DFT results

[Boltzmann equation in PET-MAD (on a structure that the potential relaxed and DFT didn't)] BaNiO2 in Cmcm, no. 63, temperature: 300: isotropic average of the lattice thermal conductivity κl at 300 K from MLP-based BTE calculations = 5.60 W/(m K), κL along the highest-κL direction (BTE, MLIP, 300 K) = 11.40 W/(m K), MLIP-BTE phonon thermal conductivity at 300 K, minimised over all directions = 2.50 W/(m K), highest-to-lowest directional ratio of lattice thermal conductivity κl at 300 K obtained by solving the BTE with a machine learning potential (MLP) = 4.57, κL,avg (300 K, isotopically pure, BTE, MLIP) = 5.80 W/(m K), average phonon linewidth-to-frequency ratio at 300 K from the Boltzmann transport equation with a machine-learned interatomic potential = 2.2 %
[the Bethe-Salpeter equation (on r²SCAN's bands)] AgKO6V2 in C2/c, no. 15: total oscillator strength density of the lowest-lying bright exciton = 0.17 per nm³, E(S1) − E(T1) = 120.3 meV, lowest bright exciton oscillator strength for optimally polarised light = 0.5 per nm³, lowest singlet exciton binding energy from the Bethe–Salpeter equation = 0.855 eV, splitting between the lowest singlet and the lowest bright exciton = 0.000 meV, offset above S1 of the lowest singlet exciton that is not optically dark = 0.000 meV
[r2SCAN meta-GGA] BaB2C6 in Fmm2: calculated smallest valence-to-conduction band separation at the same k-point = 0.63 eV
[r²SCAN+rVV10] KScCl3 in P63/mmc: crystal density = 2.48 g/cm^3, decomposition energy (negative if stable) = 46 meV/atom, cohesive energy per atom = 4.08 eV atom⁻¹, electronic density of states at the Fermi level N(EF) = 0.35 per eV per atom
[r²SCAN+rVV10] dipotassium dimolybdate in P2_1/c, no. 14: crystal density = 4.05 g/cm^3, decomposition energy (negative if stable) = 10 meV/atom, cohesive energy per atom = 5.34 eV atom⁻¹
[r2SCAN meta-GGA] MoSi2N4 in P63/mmc: crystal density = 4.73 g/cm^3, cohesive energy per atom = 5.97 eV atom⁻¹
[r2SCAN meta-GGA] BiHfO6Sb in P312, no. 149: static dielectric constant = 34
[r²SCAN+rVV10] P2S6Sn in Fdd2, no. 43: crystal density = 2.68 g/cm^3, decomposition energy (negative if stable) = 30 meV/atom, cohesive energy per atom = 3.57 eV atom⁻¹
[r2SCAN meta-GGA] SrTa2S4 in Imm2: heat of formation = -1.6 eV atom⁻¹
[r2SCAN meta-GGA] H8Y2Zr in R-3m, no. 166: total magnetic moment per atom = 0.0 μ_B/atom
[HSE06 hybrid DFT] Al2CaTe4 in P4/nbm, no. 125: calculated electronic band gap = 2.0 eV
[the Bethe-Salpeter equation (on r²SCAN's bands)] glauberite (sodium calcium sulfate), gap: G0W0: lowest singlet exciton binding energy from the Bethe–Salpeter equation = 1.282 eV, splitting between the lowest singlet and the lowest bright exciton = 102 meV, offset above S1 of the lowest singlet exciton that is not optically dark = 11 meV, total oscillator strength density of the lowest-lying bright exciton = 0.15 per nm³, lowest bright exciton oscillator strength for optimally polarised light = 0.4 per nm³, E(S1) − E(T1) = 205.4 meV
[DFT (PBEsol)] MgPd2Sn in Fm-3m, no. 225, wavelength: 633, thickness: 10: lowest principal plasma energy = 7.38 eV, spectral width of the transparent region above the lowest plasmon frequency = 0.00 eV, reflectivity at 633 nm = 54 %, plasmonic quality factor −ε1/ε2 at 633 nm = 1.06, L* = 58, CIELAB red–green component = 32
[r²SCAN+rVV10] Br4InLi in I-4, no. 82: heat of formation = -1.2 eV atom⁻¹
[r²SCAN+rVV10 with independent particles and r²SCAN+rVV10's gap] cadmium phosphorus triselenide in R-3, no. 148: IPA optical dielectric constant = 7.92, spread of the absorption onset energy E_onset between polarisations = 0.37 eV
[r²SCAN, for the best-conducting or the mean polarisation] FIrLi2 in P6_3/mmc, no. 194: photon energy for an interband contribution of 1 to the imaginary permittivity (light polarized along the best-conducting direction or polarization-averaged) = 1.53 eV, Epl of the lowest plasmon mode (best-conducting or average polarization) = 1.61 eV